Computed values

Zr3Fe3Ge2Si10 (P2) was studied in GGA-PBE, where its maximum site-projected spin moment equals 1.220 Bohr magnetons.
Within GGA-PBE, Mo2Pt3 (P-3m1) (at the lattice parameters of Mo2Ru3) is found to have a mean density of states in a window of roughly ±0.2 eV centred on E_F of 1.310 states/eV per atom.
WMo3Te8 (Imm2) (+1.5% uniaxial strain along [001]) was studied in DFT-LDA, where its theoretical electronic band gap equals 0.68 eV.
Pb3F5I (Cmc2_1) (sheared by +1.2% between the [010] and [100] axes) was studied in r²SCAN, where its average nearest-neighbor distance equals 2.491 Å, its minimum first-shell coordination distance d_min of Pb equals 2.313 Å and its longest Pb–X distance (X = first-shell neighbor) equals 2.997 Å.
Within GGA-PBEsol, SrFeNO2 (P4/mmm) is found to have a mean density of states in a window of roughly ±0.2 eV centred on E_F of 0.436 states/eV per atom, a near-E_F spin polarization of -13.56 % and a maximum site-projected spin moment of 1.918 Bohr magnetons.
Sb2SSeI2 (Pmn21) (-1.2% uniaxial strain along [010]) was studied in PBE+D3(BJ), where its volume equals 29.6 Å³/atom.
Within DFT-LDA, CaZnO2 (I4_1/amd) (remark: doubtful) is found to have a harmonic average of the effective mass of holes over crystal directions of 1.151 m0.
Within GGA-PBE, KLaTi2O6 (Amm2) is found to have an electron band mass of 1.01 m0.